Computed values

Q: What does DFT (PBEsol) give for Pd3InSn2 in P6/mmm (P6/mmm order with 30% unlike pairs) (remark: doubtful)?
A: The energy relative to the P6/mmm order with 60% unlike pairs is 21.47 meV/atom.

Q: What does PET-OMAD-S (machine-learned potential) give for hexagonal Ru3GaGe2 in P-6m2?
A: The energy relative to the P6/mmm order with 60% unlike pairs is 72.46 meV/atom.